Simulation summary

crystal; symmetry; case; functional; result
K2SnTe2; Cmc21; -; r2SCAN+rVV10; "conduction-band density of states effective mass 1.34 mₑ; density of states effective mass of holes mdh 4.56 mₑ; smallest vertical gap to the next band up among states near the conduction band edge 0.00 eV; electron effective mass in the lightest direction 0.18 mₑ; m*e along the heaviest axis 2.58 mₑ; energy of the lowest opposite-spin conduction state above the conduction band minimum 0.00 eV"
HfZr2C2; C2/m; spin-orbit: if heavy; the Boltzmann equation for a metal (r2SCAN, scaled by Ziman's formula, with PBEsol's spin-orbit correction); Ziman resistivity ρe-ph at T = 77 K (r²SCAN plus SOC correction, if any) 2.01 micro-ohm cm
stishovite (silica); P42/mnm; -; strained cells' levels (r2SCAN, without spin-orbit coupling); electron deformation potential 17.6 eV
LiGeSbTe3; P3m1; -; r2SCAN+rVV10; magnetization M 0.00 μB per atom